Calculated properties

Within PBEsol-1/2 on S 3p and Se 4p, Ca₂Ga₂Se₂S₃ (P-3m1) (shells: S 3p Se 4p) is found to have a difference between the direct and fundamental band gaps (PBEsol-1/2 on S 3p and Se 4p) of 0.00 eV.